HSE06 ΔSCF on r²SCAN+rVV10 geometries predicts that an N atom (in H4NSi; bonded to 2 H and Si; accepting an H bond from N) of the adsorbed product of the step N-SiH2I* + NH3 → N-SiH2(NH2)* + HI (earlier: SiH2I2 binds at N-H and loses I as HI) on NH$_2$/NH-terminated β-Si$_3$N$_4$(0001) with 6.0 NH$_2$ nm⁻² and 6.0 NH nm⁻² (coverage 0.67 per nm²) (remark: its lab check passed, but had no case like this; the product may have lower forms) has a N 1s BE (vs. E$_{vac}$ of the adsorbate-free surface, one-point calibration to experiment) of 403.24 eV and a N 1s chemical shift referenced to the substrate's own N 1s line of 2.80 eV.

r²SCAN ΔSCF on r²SCAN+rVV10 geometries predicts that an N atom (bonded to 2 C and Si, and to Si of the surface) of intact adsorbed SiMe3(NEt2) on dehydrated amorphous SiO$_2$ surface exposing strained silicon atoms and bearing 1.4 free OH groups per square nanometer (coverage 0.69 per nm²) (remark: its lab check passed, but had no case like this; one small patch, and a learned potential made the glass; the surface is metastable, as it has a lower form) has a N 1s BE (vs. E$_{vac}$ of the adsorbate-free surface, one-point calibration to experiment) of 405.84 eV.